Hf2ZrRuN4 [P4mm] by GGA-PBEsol -> density ρ 11.24 g/cm³, mean NN distance 2.153 Å, a-axis length 3.175 Å, lattice parameter c 8.876 Å, ⟨d_NN⟩ (Ru site, 6-fold coordination) 2.231 Å
SrSi2-type barium disilicide, uniaxially strained by +1% along [001] by HSE -> density ρ 4.224 g/cm³, mean NN distance 2.754 Å, shortest Ba–neighbor distance in the first coordination shell 3.372 Å, longest Ba–X distance (X = first-shell neighbor) 3.417 Å, ⟨ε_⊥⟩ -0.284 %; vs observed: unstrained BaSi2 (orthorhombic BaSi2 type, Pnma): density 3.54 g/cm³
monoclinic BaHfAs₂O₈ [C2/m] by r²SCAN -> density ρ 5.170 g/cm³, mean NN distance 1.800 Å, a-axis length 8.608 Å, lattice parameter b 5.567 Å, lattice parameter c 7.973 Å, β (conventional cell) 93.61 deg
monoclinic In₂AlP₃ [Cm] by GGA-PBEsol -> density ρ 4.798 g/cm³, mean NN distance 2.432 Å, a-axis length 5.351 Å, lattice parameter b 5.177 Å, lattice parameter c 8.890 Å, β (conventional cell) 100.8 deg